Calculated properties

BaPbTiSnO6 (space group P4/nmm)
functional: RPBE
remark: doubtful: it includes the strain energy of another functional's geometry
ΔH_f: -2.05 eV atom⁻¹

NiPt2CoGe4 (space group Pm)
functional: SevenNet-l3i5 (machine-learned potential)
remark: without LO-TO splitting
ω_max(Γ): 250 cm^-1